PBE+D3(BJ) run on stishovite (SiO2) [P42/mnm], (001) surface, 4.0 Å film finished: valence band maximum below the vacuum level = 6.94 eV [expt.: SiO2 (amorphous): ionisation energy = 9.4 eV]
r2SCAN+rVV10 run on HfSnSe4 [P2/m] finished: DOS within ~0.2 eV of EF = 0.162 states/eV per atom
PBE run on SrCd₂As₂ (strontium cadmium arsenide) [P3̄m1], (0001) slab, 7.3 Å film (remark: doubtful: the gap is so narrow that the bands may be crossed or inverted) finished: calculated lowest direct band-gap energy E_dir = 0.121 eV
LDA run on Sc₂AlN₃ (scandium aluminum nitride) [I4/mmm], (001) slab, 13.1 Å film (remark: doubtful: it includes the strain energy of another functional's geometry) finished: surface energy γ = 1.25 J/m^2
PBEsol run on LaMn₂Li₃ intermetallic [P6/mmm] finished: a-axis length = 5.179 Å, c-axis lattice parameter = 4.867 Å
PET-OMat-S (machine-learned potential) run on CsRbTl₂Cl₆ (cesium rubidium thallium chloride) [F4̄3m] (remark: doubtful: the cell and its end members may not have kept one structure) finished: mixing energy relative to CsTlCl₃ and RbTlCl₃ in the Fm3̄m structure = 0.198 meV per atom
PBE+D3(BJ) run on Ti4Sn4AsSe15 [P3m1] finished: a-axis length = 7.377 Å, c-axis lattice parameter = 11.74 Å
PBEsol run on In₂YAlN₄ (indium yttrium aluminum nitride) [Pm], cadmium substitutional on yttrium (Cd(Y)), 1 in 4 finished: net spin magnetization integrated over the cell = 0.932 Bohr magnetons, largest local spin magnetic moment μ_spin = 0.142 Bohr magnetons
PBE+D3(BJ) run on HfSSe [C2/m], free-standing 2D crystal, 1 layer finished: effective mass of electrons = 0.32 m_e
LDA run on Ge₂PBr [Pmn2₁], free-standing 2D crystal, 2 layers finished: cleavage energy = 0.19 J/m^2
PBE run on titanium monosilicide [P6₃/mmc], (101̄0) slab, 5.9 Å film finished: WF = 4.52 eV
PBEsol run on CsRbSnI6 [F-43m] finished: cell volume per atom = 42.4 A^3/atom
r²SCAN run on CoAgAl₂ intermetallic [P4/mmm], lead substitutional on aluminum (Pb(Al)), 1 in 16 finished: a-axis length = 2.893 Å, c-axis lattice parameter = 6.799 Å, doped-site bond distance d_avg, averaged over the 4 nearest neighbours = 2.656 Å, change in cell volume per atom = 3.181 %
PBEsol run on AgNaBr2 [R-3m], S substituting for Br, 1 in 14 finished: a-axis length = 4.113 Å, c-axis lattice parameter = 19.65 Å, doped-site bond distance d_avg, averaged over the 6 nearest neighbours = 2.699 Å, change in cell volume per atom = -1.575 %
PBE+D3(BJ) run on ScNbN₂Br₂ [Pmm2], free-standing 2D crystal, 1 layer finished: mean nearest-neighbor separation = 2.260 Å, distance between the outermost atomic planes = 5.775 Å, a-axis length = 3.500 Å, b lattice parameter = 4.003 Å
PBE+D3(BJ) run on MgSn5O6 [Pmm2] finished: bulk modulus B0 = 37 GPa